[optB88-vdW//r²SCAN+rVV10] a-SiO2 in the dried state (surface concentration of free OH: 1.4/nm²) with Si sites that are strained and exposed, tetrakis(ethylmethylamido)hafnium adsorbed, 1.45 nm² cell (remark: not checked against measurements; one patch of a glass that a learned potential made; the slab has a lower form): energy of molecular adsorption, with negative values meaning bound = -3.74 eV
[r²SCAN+rVV10] amorphous Si3N4 with 4.3×10¹⁴ cm⁻² NH2 and 4.3×10¹⁴ cm⁻² NH, Mo(CO)6 adsorbed on a full inhibitor layer of HCOOH (bound by HCOOH + NH2* → CHO2* + NH3; 4.3 per nm²), less one molecule per cell,, 1.16 nm² cell (remark: not checked against measurements; one patch of a glass that a learned potential made; the slab has a lower form): energy of molecular adsorption, with negative values meaning bound = -0.67 eV
[rev-vdW-DF2//r²SCAN+rVV10] amorphous HfO2 film surface with an areal OH density of 6.7/nm², butanoic acid adsorbed, 1.19 nm² cell (remark: not checked against measurements; one patch of a glass that a learned potential made): energy of molecular adsorption, with negative values meaning bound = -1.33 eV
[optB88-vdW//r²SCAN+rVV10] clean (110) surface of tungsten, H2O adsorbed on a full inhibitor layer of 3-hexyne (bound by hexyne → C6H9* + ½ H2; 3.4 per nm²), 1.48 nm² cell (remark: r2SCAN+rVV10 missed its lab check on layers' densities and losses): energy of molecular adsorption, with negative values meaning bound = -0.26 eV